Calculated properties

(101)-oriented alpha-cristobalite SiO<sub>2</sub> with 4.9 Q3 Si-OH surface sites per nm², band of the antisymmetric N-C stretch of CH3 bonded to N (3 modes per cell) at the reacting site after the step Mg-O-H* + Hf(NMe2)4 → Mg-O-Hf(NMe2)3* + HNMe2 (earlier: MgCp2 binds at O-H and loses Cp as CpH, then H2O replaces the grafted group's Cp with OH, releasing CpH), cell area 1.6 nm² by r2SCAN+rVV10 (remark: not checked against measurements; the product may have lower forms) => per-cell infrared absorption intensity for light polarized normal to the surface 45 km/mol
(0001)-oriented β-Si<sub>3</sub>N<sub>4</sub> with 6.0 NH<sub>2</sub> and 6.0 NH surface species per nm², band of the rock of NH2 bonded to Hf (one mode per cell) at the reacting site after the step N-HfCl2(NH2)* + NH3 → N-HfCl(NH2)2* + HCl (earlier: HfCl4 binds at N-H and loses Cl as HCl, then NH3 replaces the grafted group's Cl with NH2, releasing HCl), cell area 1.5 nm² by GGA-PBEsol (remark: not checked against measurements; the product may have lower forms; less sure, as it couples to atoms that were held; rough, from few k-points) => infrared band strength per cell, summed over the two in-plane axes 110 km/mol
adsorbate-free Si(001)-(2x1), band of the bend of H bonded to Si and Sn (the lower in wavenumber of 2 such; one mode per cell) at the reacting site after the step SnH4(g) → SnH3* + H* (at neighbouring atoms of two dimers in one row (bare Si and bare Ge)), cell area 2.4 nm² by rev-vdW-DF2 (remark: not checked against measurements; the product may have lower forms; less sure, as it couples to atoms that were held) => per-cell infrared absorption intensity for light polarized normal to the surface 1.4 km/mol